WAlO4 in P21/c, monoclinic; r2SCAN+U, quasi-harmonic to first order; orientation-averaged CLTE at room temperature calculated with r²SCAN+U 4.1 10⁻⁶/K; mean linear thermal expansion coefficient from 300 to 1000 K calculated with r2SCAN+U 5.7 10⁻⁶/K; mean Grüneisen coefficient at room temperature using Hubbard-corrected r2SCAN 1.13; αK_T at room temperature from r²SCAN+U 3.23 MPa/K